We ran ωB97X-D3(BJ) on the vapor-phase oxidative addition (OA) step IrH(PF3)3 + Si2H6 → IrH(SiH3)2(PF3)3 and found that its Hirshfeld partial charge on Ir in the reaction product is -0.20 e.
When the ligand transfer F* + BCl3 → Cl* + BFCl2, which hands Cl to a top Zn atom (originally bonded to 4 F and 1 O; already with 1 Cl in place of as many F) on fluorinated wurtzite ZnO(10-10), with 11.9 F per nm² (1.34 nm² cell) is calculated with ωB97M-V//r2SCAN+rVV10 (remark: r2SCAN+rVV10 missed its lab check on barriers; a barrierless path may exist; a more strongly bound state lies off this path; the saddle covers only part of the step; the surface is metastable, as it has a lower form), the overall barrier including desorption (largest rise from any state to a later one) is 0.46 eV.